Simulation summary

We ran DFT-r2SCAN on Y/W co-doped orthorhombic Pbcn Hf₀.₅Zr₀.₅O₂ with 6.25% Y and 3.12% W on the cation sites (stress-free, one quasi-random Zr15Hf14Y2WO64 cell) (remark: not checked against measurements) and found that its shortest edge of the pseudocubic cell is 4.965 Å, its middle edge of the pseudocubic cell is 5.238 Å and its longest edge of the pseudocubic cell is 5.744 Å.
We ran DFT-PBEsol on Ti-substituted Pca2₁ HfO₂, 12.5% of cation sites (clamped to the polar phase's (111) plane at +2% biaxial strain, in its own lowest orientation, one quasi-random Hf28Ti4O64 cell) (remark: not checked against measurements) and found that its shortest edge of the pseudocubic cell is 5.007 Å, its middle edge of the pseudocubic cell is 5.045 Å and its longest edge of the pseudocubic cell is 5.287 Å.
When HfO₂ with the monoclinic P21/c structure and dual cation substitution by Mg (3.12%) and Ta (6.25%) (stress-free, one quasi-random Hf29Ta2MgO64 cell) is calculated with DFT-r2SCAN (remark: not checked against measurements), the shortest edge of the pseudocubic cell is 5.101 Å, the middle edge of the pseudocubic cell is 5.168 Å and the longest edge of the pseudocubic cell is 5.288 Å.
We ran DFT (LDA) on tetragonal (P42/nmc) HfO2 with Lu on 6.25% of the cation sites and compensating vacancies on 1.56% of the O sites (clamped to the polar phase's (111) plane at -2% biaxial strain, in its own lowest orientation, one quasi-random Hf30Lu2O63 cell) (remark: not checked against measurements; the tetragonal cell is distorted, and is tetragonal only on average) and found that its shortest edge of the pseudocubic cell is 5.002 Å, its middle edge of the pseudocubic cell is 5.012 Å and its longest edge of the pseudocubic cell is 5.105 Å.
We ran r2SCAN+rVV10 on tetragonal Hf₀.₅Zr₀.₅O₂:Mg,Ta (P42/nmc, 3.12% Mg and 6.25% Ta relative to all cations) (stress-free, one quasi-random Zr15Hf14Ta2MgO64 cell) (remark: not checked against measurements; the tetragonal cell is distorted, and is tetragonal only on average; the atoms moved further after the cell was relaxed, which leaves some stress) and found that its shortest edge of the pseudocubic cell is 5.056 Å, its middle edge of the pseudocubic cell is 5.059 Å and its longest edge of the pseudocubic cell is 5.194 Å.
We ran DFT-r2SCAN on antipolar orthorhombic (Pbca) Hf₀.₅Zr₀.₅O₂ co-doped with 3.12 cat.% Ba and 6.25 cat.% Ta (stress-free, one quasi-random Zr15Hf14Ta2BaO64 cell) (remark: not checked against measurements) and found that its shortest edge of the pseudocubic cell is 5.042 Å, its middle edge of the pseudocubic cell is 5.100 Å and its longest edge of the pseudocubic cell is 5.265 Å.
We ran DFT-PBEsol on P42/nmc tetragonal Hf₀.₅Zr₀.₅O₂:(Y,Cl), Y on 6.25% of cation sites, Cl on 3.12% of anion sites (stress-free, one quasi-random Hf15Zr15Y2O62Cl2 cell) (remark: not checked against measurements; the tetragonal cell is distorted, and is tetragonal only on average) and found that its shortest edge of the pseudocubic cell is 5.118 Å, its middle edge of the pseudocubic cell is 5.121 Å and its longest edge of the pseudocubic cell is 5.251 Å.
When tetragonal (P42/nmc) Hf0.5Zr0.5O2 with Sr on 3.12% of the cation sites, compensating vacancies on 1.56% of the O sites and uncompensated vacancies on 3.12% of the O sites (stress-free, one quasi-random Zr16Hf15SrO61 cell) is calculated with DFT-HSE06 (remark: not checked against measurements; the tetragonal cell is distorted, and is tetragonal only on average), the shortest edge of the pseudocubic cell is 5.090 Å, the middle edge of the pseudocubic cell is 5.097 Å and the longest edge of the pseudocubic cell is 5.165 Å.
When O-deficient orthorhombic Pca2_1 Hf₀.₅Zr₀.₅O₂ with uncompensated vacancies on 3.12% of the O sites (clamped to the polar phase's (111) plane at 0% biaxial strain, in its own lowest orientation, one quasi-random Hf16Zr16O62 cell) is calculated with r2SCAN+rVV10 (remark: not checked against measurements), the shortest edge of the pseudocubic cell is 5.042 Å, the middle edge of the pseudocubic cell is 5.045 Å and the longest edge of the pseudocubic cell is 5.247 Å.
We ran r2SCAN+rVV10 on HfO₂ with the monoclinic P21/c structure and dual cation substitution by Ba (6.25%) and W (6.25%) (stress-free, one quasi-random Hf28Ba2W2O64 cell) (remark: not checked against measurements) and found that its shortest edge of the pseudocubic cell is 5.166 Å, its middle edge of the pseudocubic cell is 5.173 Å and its longest edge of the pseudocubic cell is 5.387 Å.
When Sc/P co-doped orthorhombic Pbcn HfO₂ with 6.25% Sc and 6.25% P on the cation sites (stress-free, one quasi-random Hf28Sc2P2O64 cell) is calculated with r2SCAN+rVV10 (remark: not checked against measurements), the shortest edge of the pseudocubic cell is 4.875 Å, the middle edge of the pseudocubic cell is 5.125 Å and the longest edge of the pseudocubic cell is 5.603 Å.
We ran r2SCAN+rVV10 on Sr-doped antipolar orthorhombic Pbca HfO₂ with 3.12% Sr on the cation sites and 1.56% charge-compensating O vacancies on the O sites (clamped to the polar phase's (001) plane at +2% biaxial strain, in its own lowest orientation, one quasi-random Hf31SrO63 cell) (remark: not checked against measurements) and found that its shortest edge of the pseudocubic cell is 4.932 Å, its middle edge of the pseudocubic cell is 5.123 Å and its longest edge of the pseudocubic cell is 5.348 Å.
We ran DFT-PBEsol on Sc-doped antipolar orthorhombic Pbca HfO₂ with 12.5% Sc on the cation sites and 3.12% charge-compensating O vacancies on the O sites (clamped to the polar phase's (001) plane at -2% biaxial strain, in its own lowest orientation, one quasi-random Hf28Sc4O62 cell) (remark: not checked against measurements) and found that its shortest edge of the pseudocubic cell is 4.927 Å, its middle edge of the pseudocubic cell is 5.098 Å and its longest edge of the pseudocubic cell is 5.223 Å.
We ran DFT-PBEsol on Ce-substituted Pca2₁ ZrO₂, 6.25% of cation sites (clamped to the polar phase's (111) plane at +1% biaxial strain, in its own lowest orientation, one quasi-random Zr30Ce2O64 cell) (remark: not checked against measurements) and found that its shortest edge of the pseudocubic cell is 5.100 Å, its middle edge of the pseudocubic cell is 5.116 Å and its longest edge of the pseudocubic cell is 5.294 Å.
When antipolar orthorhombic (Pbca) ZrO2 with La on 12.5% of the cation sites and compensating vacancies on 3.12% of the O sites (clamped to the polar phase's (111) plane at 0% biaxial strain, in its own lowest orientation, one quasi-random Zr28La4O62 cell) is calculated with DFT-PBEsol (remark: not checked against measurements), the shortest edge of the pseudocubic cell is 5.130 Å, the middle edge of the pseudocubic cell is 5.167 Å and the longest edge of the pseudocubic cell is 5.244 Å.
We ran DFT (LDA) on In-doped antipolar orthorhombic Pbca ZrO₂ with 6.25% In on the cation sites and 1.56% charge-compensating O vacancies on the O sites (clamped to the polar phase's (001) plane at +2% biaxial strain, in its own lowest orientation, one quasi-random Zr30In2O63 cell) (remark: not checked against measurements) and found that its shortest edge of the pseudocubic cell is 4.913 Å, its middle edge of the pseudocubic cell is 5.125 Å and its longest edge of the pseudocubic cell is 5.316 Å.
When Pca2₁ Hf₀.₅Zr₀.₅O₂ with 6.25% Al on cation sites, compensated by vacancies on 1.56% of O sites (clamped to the polar phase's (001) plane at +1% biaxial strain, in its own lowest orientation, one quasi-random Hf15Zr15Al2O63 cell) is calculated with DFT-r2SCAN (remark: not checked against measurements), the shortest edge of the pseudocubic cell is 5.009 Å, the middle edge of the pseudocubic cell is 5.080 Å and the longest edge of the pseudocubic cell is 5.313 Å.
When P42/nmc-phase HfO₂ whose cation sites are 12.5% Gd and whose O sites are 3.12% vacant, the vacancies compensating the dopant (clamped to the polar phase's (111) plane at 0% biaxial strain, in its own lowest orientation, one quasi-random Hf28Gd4O62 cell) is calculated with DFT-PBEsol (remark: not checked against measurements; the tetragonal cell is distorted, and is tetragonal only on average), the shortest edge of the pseudocubic cell is 5.117 Å, the middle edge of the pseudocubic cell is 5.125 Å and the longest edge of the pseudocubic cell is 5.126 Å.
When ZrO₂ with the monoclinic P21/c structure and dual cation substitution by La (3.12%) and V (3.12%) (stress-free, one quasi-random Zr30LaVO64 cell) is calculated with DFT-PBEsol (remark: not checked against measurements), the shortest edge of the pseudocubic cell is 5.141 Å, the middle edge of the pseudocubic cell is 5.210 Å and the longest edge of the pseudocubic cell is 5.318 Å.
We ran DFT-r2SCAN on P42/nmc-phase HfO₂ whose cation sites are 18.8% Tb and whose O sites are 4.69% vacant, the vacancies compensating the dopant (stress-free, one quasi-random Hf26Tb6O61 cell) (remark: not checked against measurements; the tetragonal cell is distorted, and is tetragonal only on average; nearer to cubic than to tetragonal) and found that its shortest edge of the pseudocubic cell is 5.136 Å, its middle edge of the pseudocubic cell is 5.143 Å and its longest edge of the pseudocubic cell is 5.151 Å.
When Pca2₁ ZrO₂ with 6.25% Nd on cation sites, compensated by vacancies on 1.56% of O sites (clamped to the polar phase's (111) plane at -2% biaxial strain, in its own lowest orientation, one quasi-random Zr30Nd2O63 cell) is calculated with r2SCAN+rVV10 (remark: not checked against measurements), the shortest edge of the pseudocubic cell is 5.072 Å, the middle edge of the pseudocubic cell is 5.103 Å and the longest edge of the pseudocubic cell is 5.246 Å.
We ran DFT-r2SCAN on antipolar orthorhombic (Pbca) ZrO2 with Y on 9.38% of the cation sites and V on 9.38% of the cation sites (stress-free, one quasi-random Zr26Y3V3O64 cell) (remark: not checked against measurements) and found that its shortest edge of the pseudocubic cell is 5.041 Å, its middle edge of the pseudocubic cell is 5.104 Å and its longest edge of the pseudocubic cell is 5.266 Å.
We ran DFT-r2SCAN on non-polar orthorhombic (Pbcn) HfO2 with Al on 12.5% of the cation sites, Si on 6.25% of the cation sites and compensating vacancies on 3.12% of the O sites (stress-free, one quasi-random Hf26Al4Si2O62 cell) (remark: not checked against measurements) and found that its shortest edge of the pseudocubic cell is 4.865 Å, its middle edge of the pseudocubic cell is 5.109 Å and its longest edge of the pseudocubic cell is 5.592 Å.
When tetragonal ZrO₂:Sc,Mo (P42/nmc, 12.5% Sc and 6.25% Mo relative to all cations) (stress-free, one quasi-random Zr26Sc4Mo2O64 cell) is calculated with DFT-r2SCAN (remark: not checked against measurements), the shortest edge of the pseudocubic cell is 5.082 Å, the middle edge of the pseudocubic cell is 5.098 Å and the longest edge of the pseudocubic cell is 5.212 Å.